Co$_3$BSn (Pm-3m), V$_\text{Sn}^{0}$ center, 35-atom cell; MS-PBEl; density of states within about 0.4 eV of the Fermi level: 0.446 states/eV per atom; spin polarisation near the Fermi level: 0.44 %; net spin moment of the cell: 17.55 μB; largest spin moment on one atom: 0.978 μB
In2SnGeTe4 (P2/m), Sb substituting for Ge, 1 in 4; DFT-PBEsol; density of states within about 0.4 eV of the Fermi level: 0.407 states/eV per atom
A15 AuNb$_3$, Pb$_\text{Nb}$ center, 1 in 24; DFT (r2SCAN); density of states within about 0.4 eV of the Fermi level: 1.030 states/eV per atom
Ba3ScHf2O9 (P-3m1), Nb substituting for Hf, 1 in 4; hybrid DFT (HSE06); density of states within about 0.4 eV of the Fermi level: 0.386 states/eV per atom